Calculated properties

Crystal, Symmetry, System, Functional, Remark, Result, experiment
Ti2Pt3Ni3, Pmmm, "Mn substituting for Ti, 1 in 8", GGA-PBEsol, -, mean density of states in a window of roughly ±0.4 eV centred on EF 0.453 states/eV per atom; near-EF spin polarization 5.57 %; total spin moment ms of the cell 4.964 μ_B; highest spin magnetic moment among all atomic sites 3.826 μ_B, -
AgBO2, I-42d, "P substituting for O, 1 in 16", HSE06 hybrid DFT, -, calculated largest energy gap near the Fermi level 1.230 eV; calculated energy gap between occupied and unoccupied states 0.553 eV; total spin moment ms of the cell 1 μ_B; highest spin magnetic moment among all atomic sites 0.176 μ_B, -
Na8SbSe7, Cm, middle pair, HSE06 hybrid DFT, -, calculated largest energy gap near the Fermi level 0.489 eV; calculated energy gap between occupied and unoccupied states 0.489 eV, -
MoWTl2O8, Immm, -, r2SCAN meta-GGA, -, mean density of states in a window of roughly ±0.4 eV centred on EF 0.296 states/eV per atom; ΔH_mix relative to MoTlO4 (Cmmm) and WTlO4 (Cmmm) 9.851 meV/atom, -
gamma2-Mn5Al8, -, "substitutional In on the Al site (next to 8 Al and 3 Mn), 1 in 16", HSE06 hybrid DFT, doubtful, energy of substitution 0.52 eV, -
Hf5Fe4Zn, P4/mmm, "(110)-oriented surface, 8.8 Å film", HSE06 hybrid DFT, -, calculated band gap 0.00 eV, -
TiCuAl2, P1, "neutral Al vacancy (next to 9 Al and 3 Cu), 36-atom cell", HSE12s, -, mean density of states in a window of roughly ±0.4 eV centred on EF 0.557 states/eV per atom, -
Cd3Zn3S2Te4, Pm, -, GGA-PBEsol, -, cell volume per atom 27.7 Å^3/atom, -
Ba2MgAg2, P4/mbm, -, GGA-PBEsol, -, mean density of states in a window of roughly ±0.4 eV centred on EF 0.716 states/eV per atom, -
YHfN2, R-3m, "(11-20)-oriented surface, 9.8 Å film", HSE06 hybrid DFT, doubtful: it includes the strain energy of another functional's geometry, E_surf 2.66 J/m^2, -
VHf2NbO8, Cmm2, "neutral Hf vacancy (site 2 of 2), 24-atom cell", GGA-PBEsol, -, average nearest-neighbor outward relaxation at the defect site 0.161 Å; largest atomic shift in the host crystal 0.428 Å, -
ScIrCoB2, I-4m2, "neutral Sc vacancy, 25-atom cell, from the pure elements", AM05, doubtful: it includes the strain energy of another functional's geometry, E_f 4.68 eV, -
HfZrCN, I-4m2, "(100)-oriented surface, 6.9 Å film", DFT-LDA, doubtful: it includes the strain energy of another functional's geometry, E_surf 2.03 J/m^2, -
RbPS3, Immm, "(110)-oriented surface, 21.4 Å film", GGA-PBEsol, -, E_surf 0.07 J/m^2, -
Ba4AsP, P4/mmm, "(101)-oriented surface, 4.4 Å film", WC, "doubtful: the pseudopotential, basis or grid may have caused an error", E_vac − EF 1.47 eV, -
YScO3, Pnma, "Cd substituting for Sc, 1 in 8", HSE06 hybrid DFT, -, calculated largest energy gap near the Fermi level 4.859 eV; calculated energy gap between occupied and unoccupied states 0.494 eV; total spin moment ms of the cell 1 μ_B; highest spin magnetic moment among all atomic sites 0.258 μ_B, "YScO3 (phase not stated): band gap 5.8 eV (film, co-sputtered on Ge)"